Computed values

crystal & space group & method & formation energy [eV/atom] \\
\hline
Ta4C3N & P63/mmc & r²SCAN & -0.83 \\